DFT results

Formula; Space group; System; Method; Remark; Result
Bi2RuNaO6; R3; N-for-O substitution (3-fold site), 1 out of 18; HSE; -; density of electronic states g(E) within roughly 0.4 eV on either side of the Fermi level 0.212 states/eV per atom
Ba2As; -; (100)-oriented slab, t ≈ 10 Å, outermost Ba atoms replaced with La; GGA-PBEsol; -; vacuum work function 2.22 eV
MoV2; -; (110)-oriented slab, t ≈ 11 Å, outermost V atoms replaced with Nb; HSE12s; -; density of electronic states g(E) within roughly 0.2 eV on either side of the Fermi level 0.660 states/eV per atom
HfGeSiN4; Cm; neutral N vacancy (site 6 of 6), supercell of 28 atoms; r²SCAN; -; "average displacement of first-nearest-neighbor atoms away from the defect site -0.035 Å; maximum displacement of a host atom from its unrelaxed position 1.030 Å"
ZrBi3AgNa2S8; C2/m; -; GGA-PBEsol; -; volume 23.5 Å³ per atom
PtTi3Se6; R-3; neutral Se vacancy, vs. pure elements, 30 atoms/cell; r²SCAN; -; formation enthalpy 2.51 eV
Cu4Al2InGaO8; C2/m; -; SevenNet-l3i5 (machine-learned potential); -; "isotropic aggregate V_S 3.214 km/s; Debye temperature from elastic wave velocities 476.2 K"
scheelite rubidium perrhenate; -; (001) face, 6.5 Å thin film; AM05; -; E_vac − E_VBM 7.24 eV
TaHf2Ca3N6; C2/m; -; GGA-PBEsol; -; "density of electronic states g(E) within roughly 0.4 eV on either side of the Fermi level 0.151 states/eV per atom; G_H 146.4 GPa; Hill Young's modulus E_H 349.7 GPa; isotropic Poisson ratio (VRH) 0.194; aggregate compressional wave velocity V_P 6.823 km/s; isotropic aggregate V_S 4.202 km/s"
iron disilicide (FeSi2); -; (110)-oriented slab, roughly 8 angstroms thick; DFT-LDA; -; density of electronic states g(E) within roughly 0.2 eV on either side of the Fermi level 0.718 states/eV per atom
Al3Pd4Ti; R-3m; -; MACE-MPA-0 (machine-learned potential); -; bulk modulus B_0 137 GPa
AlZnY2; Fm-3m; neutral Y vacancy, supercell of 32 atoms; GGA-PBEsol; -; density of electronic states g(E) within roughly 0.4 eV on either side of the Fermi level 0.718 states/eV per atom
ScIn2Se4; R-3m; -; rev-vdW-DF2; -; density of electronic states g(E) within roughly 0.2 eV on either side of the Fermi level 0.528 states/eV per atom
GaInZnSe3Te; P1; neutral Se interstitial, vs. pure elements, 35 atoms/cell; PET-OMat-S (machine-learned potential); -; formation enthalpy 1.19 eV
CsKNa2TeSe; Pm; -; HSE; -; "mass per unit volume 3.370 g/cc; avg. NN distance r_NN 3.206 Å; lattice parameter a 9.658 Å; lattice parameter b 5.036 Å; unit-cell parameter c 9.659 Å; angle between the a and c axes of the conventional cell 117.0 °"
CdCsAs; P4/nmm; (100) face, 9.2 Å thin film; r2SCAN+rVV10; -; γ_surf 0.49 J/m²
NiCuLaGe2; P4/nmm; (100) face, 4.2 Å thin film; HSE; -; calculated bandgap 0.00 eV
Ga2Ag2ZrMg2; C2/m; -; r²SCAN; doubtful: two programs disagree under PBEsol; lattice parameter a 7.638 Å
RbBrF2; R-3m; (11-20) surface, 9.1 Å film; GGA-PBEsol; -; electron affinity 3.18 eV
Pd2LaBaSb2; P-3m1; (11-20) face, 9.1 Å thin film; HSE; -; vacuum work function 3.59 eV
Ta2Hf2C3N; Pmmm; neutral C antisite on the N site, vs. pure elements, 32 atoms/cell; r²SCAN; -; formation enthalpy 1.15 eV
Y2TeSe; P4mm; -; r²SCAN; -; "lattice parameter a 4.142 Å; unit-cell parameter c 6.265 Å"
AsO2; -; P substituting for O (site 1 of 3) in a sheet, 1 in 16; HSEsol; doubtful; E_vac − E_VBM 8.17 eV
In2IrBa; Cmcm; (001) face, 16.1 Å thin film; HSE03+SOC; -; density of electronic states g(E) within roughly 0.2 eV on either side of the Fermi level 0.447 states/eV per atom
Cr3V; Cmcm; (001) face, 6.0 Å thin film; HSE; -; density of electronic states g(E) within roughly 0.2 eV on either side of the Fermi level 0.840 states/eV per atom
CdIn2GeN4; I-42m; neutral N vacancy, 32-atom cell, from the pure elements; r²SCAN; -; formation enthalpy 2.11 eV
HfZrAg; P4/nmm; -; r²SCAN; -; "lattice parameter a 3.139 Å; unit-cell parameter c 12.71 Å; mass per unit volume 10.01 g/cc; avg. NN distance r_NN 3.022 Å; minimum distance between any two atoms 2.867 Å"
MgCaSb2; Pmmn; (100) face, 4.4 Å thin film; PET-OMAD-S (machine-learned potential); -; γ_surf 0.56 J/m²
Fe2Cs6O5; Cm; -; HSE; -; "calculated maximum bandgap in the neighbourhood of the Fermi energy 2.630 eV; calculated occupied-unoccupied gap 2.630 eV; maximum spin magnetic moment on a single atom 3.384 μ_B"
SnCdSc2O6; R3; neutral Sc vacancy (site 1 of 2), supercell of 40 atoms; HISS; doubtful; calculated maximum bandgap in the neighbourhood of the Fermi energy 2.670 eV
Au2Pd3Sn2; C2/m; (001) surface, 13.0 Å film; MACE-MPA-0 (machine-learned potential); -; γ_surf 0.70 J/m²
In3Ga2AsSb4; Cm; (010) surface, 8.9 Å film; HISS; doubtful: it includes the strain energy of another functional's geometry; γ_surf 0.52 J/m²